First-principles data

Compound; Symmetry; System; Functional; Remark; Result
InGaTe2; -; Ni substituting for In in a sheet, 1 in 9; vdW-DF-cx; doubtful: the moment doesn't fit the electron count, so bands are partly filled on this k-mesh; "total spin magnetic moment of the cell 1.48 μB; largest single-site spin moment (m_max) 0.747 μB"
SrGe3 (strontium germanide); I4/mmm, #139; Ga on the Ge site (Ga_Ge) (site 2 of 2), sublattice concentration 1/24; r²SCAN; -; DOS near EF (about ±0.4 eV) 0.377 states/eV per atom